First-principles data

With dielectric-dependent PBE0, we obtain for an Al₀.₅Y₀.₅O₀.₉₁N₀.₃₉/4H-SiC gate stack (remark: a learned potential made the glass) a theoretical gate dielectric bandgap of 4.56 eV. Calculations on an Al₀.₈Nd₀.₂O₁.₅/GaN gate stack with dielectric-dependent PBE0 (remark: a learned potential made the glass; 4f levels left out) yield a theoretical gate dielectric bandgap of 6.72 eV.